We ran anisotropic Eliashberg theory in r2SCAN on Na₂AgSn (No. 216) and found that its anisotropic Migdal–Eliashberg critical temperature T_c calculated with r²SCAN is 0.3 K.

We ran r2SCAN+rVV10 on NiAs-type scandium monotelluride and found that its average volume per atom is 25.3 Å^3/atom.

When Sr₂IrTaO₆ (No. 14) is calculated with r²SCAN, the formation energy per atom is -2.68 eV per atom.

We ran r2SCAN+rVV10 on Cs₂NaGaSb₂ (No. 72) and found that its net magnetization is 0.00 μ_B/atom.

We ran r²SCAN on orthorhombic Ca₃AsN and found that its electron density-of-states effective mass is 0.58 m0, its m*_e along the lightest axis is 0.32 m0, its maximum directional electron effective mass is 0.59 m0, its vertical energy gap from the conduction band edge to the next band up is 0.03 eV, its hole density-of-states effective mass is 0.62 m0 and its hole effective mass in the lightest direction is 0.45 m0.

We ran r²SCAN on LiZnI₅ (No. 8) and found that its average volume per atom is 43.7 Å^3/atom.

When LaAu (No. 63) is calculated with linear response in PBEsol, the λ_e-ph is 0.35.

When Hf₂Ni₃Bi₃ (No. 44) is calculated with LDA, the formation energy per atom is -0.31 eV per atom.

When CaAlSnN3 (R3m) is calculated with r²SCAN, the hole effective mass in the heaviest direction is 10.67 m0, the energy separation between the highest and second-highest valence bands at the VBM k-point is 0.41 eV, the minimum direct CB1–CB2 splitting near the CBM is 1.90 eV, the closest approach in energy of the top valence band to the next lower band around the VBM is 0.00 eV, the abs(E_c↑ − E_c↓) is 0.00 eV and the magnitude of the exchange splitting of the valence band edge is 0.00 eV.

We ran Boltzmann equation in PET-MAD, on a structure that the potential relaxed and DFT didn't on Cs₂MgSiO₄ (No. 36) (temperature: 300) and found that its Tr(κ_L)/3 at 300 K (BTE, ML interatomic potential) is 1.47 W/(m K), its lattice thermal conductivity (LTC) along the highest-LTC direction, MLFF-based BTE, 300 K is 2.20 W/(m K), its lattice thermal conductivity along the least conductive direction at 300 K (BTE, machine-learned potential) is 0.72 W/(m K), its ratio of κ_L along the most conductive direction to that along the least conductive at 300 K (Boltzmann transport, ML interatomic potential) is 3.06, its κ_L,avg (300 K, isotopically pure, BTE, MLIP) is 1.48 W/(m K) and its mean relative phonon linewidth at 300 K (BTE, machine-learning potential) is 3.4 %.

When monoclinic lithium indium chloride is calculated with r2SCAN+rVV10, the theoretical density is 2.82 g/cm3, the signed distance to the hull of all other phases (positive above) is 21 meV atom⁻¹ and the E_coh is 3.38 eV per atom.

We ran r2SCAN, for the best-conducting or the mean polarisation on Cs₂In₃ (No. 139) and found that its interband onset energy (interband ε₂ = 1, best-conducting or average polarisation) is 0.40 eV.